DFT results

## MgHgTh2N4 (Pmm2, no. 25)
r2SCAN results
lowest optical phonon frequency at Γ (imaginary shown as negative): 51.10 1/cm

## InGa2AlP4 (P3m1, no. 156)
PET-MAD-S 1.6 (machine-learned potential) results
lowest optical phonon frequency at Γ (imaginary shown as negative): 53.25 1/cm

## MgAuCuSn (F-43m)
rev-vdW-DF2 results
lowest optical phonon frequency at Γ (imaginary shown as negative): 66.59 1/cm

## MgPdCuGa (F-43m)
BLYP results
lowest optical phonon frequency at Γ (imaginary shown as negative): 91.60 1/cm

## TeSe2 (C2, no. 5), -3% uniaxial strain along [010], other dimensions held
PET-OMat-S+D3(BJ) (machine-learned potential) results
remark: doubtful: it relaxed to a cell whose proportions differ from the given one's by over 8%
lowest optical phonon frequency at Γ (imaginary shown as negative): 64.63 1/cm

## BaSrGe4P4 (P2/m, no. 10)
r2SCAN+rVV10 results
lowest optical phonon frequency at Γ (imaginary shown as negative): 73.76 1/cm

## BaRhCoP2 (I-4m2)
PET-OMat-S (machine-learned potential) results
lowest optical phonon frequency at Γ (imaginary shown as negative): 83.62 1/cm

## Ti3WPd2 (Cmmm)
PET-MAD-S 1.6 (machine-learned potential) results
lowest optical phonon frequency at Γ (imaginary shown as negative): 101.7 1/cm

## SrMgZn2Ge2 (P-3m1), -2.4% biaxial strain in the (0001) plane
PET-MAD-S 1.6 (machine-learned potential) results
lowest optical phonon frequency at Γ (imaginary shown as negative): 75.03 1/cm

## BaSrMg4 (Imm2, no. 44)
PET-OMat-S (machine-learned potential) results
lowest optical phonon frequency at Γ (imaginary shown as negative): 60.60 1/cm

## HfTiTaN3 (I4mm)
MACE-MPA-0 (machine-learned potential) results
lowest optical phonon frequency at Γ (imaginary shown as negative): 90.86 1/cm

## Cu3Ag (P-6m2, no. 187)
WC results
lowest optical phonon frequency at Γ (imaginary shown as negative): 62.28 1/cm

## BaSrTe2 (R-3m), +3% uniaxial strain along [11-20]
SG4 results
lowest optical phonon frequency at Γ (imaginary shown as negative): 78.39 1/cm

## MoPt2-type WPt2, at 4 GPa
HISS results
lowest optical phonon frequency at Γ (imaginary shown as negative): 121.2 1/cm

## Rb2MnCl5Br (I4mm)
r2SCAN results
lowest optical phonon frequency at Γ (imaginary shown as negative): 43.75 1/cm

## CuSbN2 (I-42d, no. 122)
PET-OMAD-S (machine-learned potential) results
lowest optical phonon frequency at Γ (imaginary shown as negative): 65.37 1/cm